Task: estimate the r2SCAN result for VNi4Ir (Cmcm).
Answer: V spin moment magnitude (with SOC) 0.41 μB, Ni spin moment magnitude (with SOC) 0.29 μB, Ir spin moment magnitude (with SOC) 0.21 μB and total spin magnetic moment with spin-orbit coupling 0.78 μB per formula unit

Q: What does r²SCAN+rVV10 give for C12H36Cl2P4W (I-42m)?
A: The W spin moment magnitude (with SOC) is 1.02 μB and the total spin magnetic moment with spin-orbit coupling is 1.98 μB per formula unit.

Task: estimate the r2SCAN result for hexagonal UPt3.
Answer: U spin moment magnitude (with SOC) 1.49 μB and total spin magnetic moment with spin-orbit coupling 1.50 μB per formula unit

Q: What does r²SCAN+U give for CrPaAsO6 (P-31c)?
A: The Cr spin moment magnitude (with SOC) is 2.29 μB and the total spin magnetic moment with spin-orbit coupling is 2.15 μB per formula unit.

Q: What does r2SCAN give for HfCo3B (Pm-3m)?
A: The Co spin moment magnitude (with SOC) is 0.69 μB.

Q: What does r²SCAN+U give for K3PuSi2O7 (Cmcm)?
A: The Pu spin moment magnitude (with SOC) is 4.28 μB and the total spin magnetic moment with spin-orbit coupling is 4.86 μB per formula unit.

Task: estimate the r2SCAN result for Mn2NiSn3 (Cmmm).
Answer: Mn spin moment magnitude (with SOC) 3.40 μB

Q: What does r²SCAN+U give for CsCrSnF6 (Cm)?
A: The Cr spin moment magnitude (with SOC) is 2.34 μB and the total spin magnetic moment with spin-orbit coupling is 3.00 μB per formula unit.

Task: estimate the r²SCAN+rVV10 result for K3Y2PaTe6 (C2/m).
Answer: Pa spin moment magnitude (with SOC) 1.29 μB and total spin magnetic moment with spin-orbit coupling 1.78 μB per formula unit

Task: estimate the r2SCAN result for HfRu4Zn2Ge (P4/mmm).
Answer: Ru spin moment magnitude (with SOC) 0.27 μB and total spin magnetic moment with spin-orbit coupling 1.07 μB per formula unit

Q: What does r2SCAN give for RaSrAmSbO6 (P-1)?
A: The Am spin moment magnitude (with SOC) is 5.16 μB and the total spin magnetic moment with spin-orbit coupling is 5.83 μB per formula unit.

Task: estimate the r²SCAN+rVV10 result for Rb2AgPa2Se6 (C2/m).
Answer: Pa spin moment magnitude (with SOC) 0.41 μB and total spin magnetic moment with spin-orbit coupling 0.89 μB per formula unit